{"compound": "CuNiY", "space_group": "Pmma", "method": "DFT-HSE06", "bulk modulus [GPa]": 86}
{"compound": "Ag3KRb2Sb2", "space_group": "R-3m", "method": "PET-OMat-S (machine-learned potential)", "bulk modulus [GPa]": 16}
{"compound": "AuPd2V", "space_group": "R-3m", "method": "DFT-PBEsol", "bulk modulus [GPa]": 195}
{"compound": "Ru4SiGe", "space_group": "Pmn21", "method": "DFT-PBEsol", "bulk modulus [GPa]": 273}
{"compound": "Cd4SSeTe2", "space_group": "P-4m2", "method": "DFT-PBEsol", "bulk modulus [GPa]": 48}
{"compound": "CSe2", "space_group": "Pa-3", "method": "HSE06+D3", "bulk modulus [GPa]": 3}
{"compound": "V2ScB6", "space_group": "P6/mmm", "method": "SevenNet-l3i5 (machine-learned potential)", "bulk modulus [GPa]": 256}
{"compound": "Hg2Mn4S5Se", "space_group": "P3m1", "method": "PET-OMat-S (machine-learned potential)", "bulk modulus [GPa]": 55}
{"compound": "Mn2CrGeS6", "space_group": "R3", "method": "DFT-PBEsol", "bulk modulus [GPa]": 109}
{"compound": "CuSr2PAs", "space_group": "Cmc21", "method": "DFT-PBEsol", "bulk modulus [GPa]": 45}
{"compound": "CuCo", "space_group": "Amm2", "method": "MEAM (force field)", "bulk modulus [GPa]": 178}
{"compound": "GaAu6Pd", "space_group": "I4/mmm", "method": "DFT-HSE06", "bulk modulus [GPa]": 145}
{"compound": "K3Na6SbAs2O12", "space_group": "I222", "method": "SevenNet-0 (machine-learned potential)", "bulk modulus [GPa]": 36}
{"compound": "KO2Cl", "space_group": "Cmcm", "method": "vdW-DF2", "bulk modulus [GPa]": 24}
{"compound": "BiIn4Te3", "space_group": "I4/mmm", "method": "PET-MAD-S 1.6 (machine-learned potential)", "bulk modulus [GPa]": 47}
{"compound": "ScY4Sb5", "space_group": "I4/m", "method": "MACE-MPA-0 (machine-learned potential)", "bulk modulus [GPa]": 59}